First-principles data

Ag2AuZn3 [Fmmm]; r²SCAN; imaginary part of the interband dielectric function at 3 eV 9.0; imaginary part of the interband dielectric function at 5 eV 3.4
Cu6SnWS8 [P-4m2]; r²SCAN; imaginary part of the interband dielectric function at 3 eV 5.6; imaginary part of the interband dielectric function at 5 eV 6.4
magnesium rhodium arsenide (MgRhAs) [P-62m, No. 189]; r²SCAN; imaginary part of the interband dielectric function at 0.5 eV 14; imaginary part of the interband dielectric function at 0.75 eV 11; imaginary part of the interband dielectric function at 1 eV 16; imaginary part of the interband dielectric function at 1.25 eV 19; imaginary part of the interband dielectric function at 1.5 eV 17; imaginary part of the interband dielectric function at 2 eV 13
intermetallic YPd₄In₂Ga [R-3m, No. 166]; r²SCAN; imaginary part of the interband dielectric function at 3 eV 9.6; imaginary part of the interband dielectric function at 5 eV 6.1
lanthanum palladium germanide (La₂Pd₅Ge₂) [P4/mmm, No. 123]; r²SCAN; imaginary part of the interband dielectric function at 0.5 eV 50; imaginary part of the interband dielectric function at 0.75 eV 26; imaginary part of the interband dielectric function at 1 eV 16; imaginary part of the interband dielectric function at 1.25 eV 27; imaginary part of the interband dielectric function at 1.5 eV 27; imaginary part of the interband dielectric function at 2 eV 20
intermetallic Ag₅In [Amm2, No. 38]; r²SCAN; imaginary part of the interband dielectric function at 3 eV 3.3; imaginary part of the interband dielectric function at 5 eV 3.6
MgMoPt2 [P4/mmm]; r²SCAN; imaginary part of the interband dielectric function at 3 eV 18; imaginary part of the interband dielectric function at 5 eV 11
intermetallic La₂Ni₂Al [C2/c, No. 15]; r²SCAN; imaginary part of the interband dielectric function at 0.5 eV 79; imaginary part of the interband dielectric function at 0.75 eV 53; imaginary part of the interband dielectric function at 1 eV 47; imaginary part of the interband dielectric function at 1.25 eV 38; imaginary part of the interband dielectric function at 1.5 eV 31; imaginary part of the interband dielectric function at 2 eV 21
Co8Ge [I4/mmm]; r²SCAN; imaginary part of the interband dielectric function at 0.5 eV 107; imaginary part of the interband dielectric function at 0.75 eV 59; imaginary part of the interband dielectric function at 1 eV 49; imaginary part of the interband dielectric function at 1.25 eV 36; imaginary part of the interband dielectric function at 1.5 eV 29; imaginary part of the interband dielectric function at 2 eV 23
YAgZn [C2/m]; r²SCAN; imaginary part of the interband dielectric function at 0.5 eV 86; imaginary part of the interband dielectric function at 0.75 eV 60; imaginary part of the interband dielectric function at 1 eV 39; imaginary part of the interband dielectric function at 1.25 eV 26; imaginary part of the interband dielectric function at 1.5 eV 17; imaginary part of the interband dielectric function at 2 eV 10
Ba3Ni7Al2 [R-3m]; r²SCAN; imaginary part of the interband dielectric function at 0.5 eV 86; imaginary part of the interband dielectric function at 0.75 eV 45; imaginary part of the interband dielectric function at 1 eV 26; imaginary part of the interband dielectric function at 1.25 eV 24; imaginary part of the interband dielectric function at 1.5 eV 20; imaginary part of the interband dielectric function at 2 eV 13
intermetallic Ba₃Zn₄In₂ [C2/m, No. 12]; r²SCAN; imaginary part of the interband dielectric function at 0.5 eV 61; imaginary part of the interband dielectric function at 0.75 eV 41; imaginary part of the interband dielectric function at 1 eV 36; imaginary part of the interband dielectric function at 1.25 eV 29; imaginary part of the interband dielectric function at 1.5 eV 22; imaginary part of the interband dielectric function at 2 eV 12
V3Co3Pt2 [Pmmm]; r²SCAN; imaginary part of the interband dielectric function at 3 eV 23; imaginary part of the interband dielectric function at 5 eV 7.7
intermetallic HfNb₆Sn₆ [P6/mmm, No. 191]; r²SCAN; imaginary part of the interband dielectric function at 3 eV 16; imaginary part of the interband dielectric function at 5 eV 14
intermetallic Li₄NiCuGa₂ [P-4m2, No. 115]; r²SCAN; imaginary part of the interband dielectric function at 3 eV 4.1; imaginary part of the interband dielectric function at 5 eV 5.9
intermetallic Ti₃W [Cmcm, No. 63]; r²SCAN; imaginary part of the interband dielectric function at 3 eV 17; imaginary part of the interband dielectric function at 5 eV 11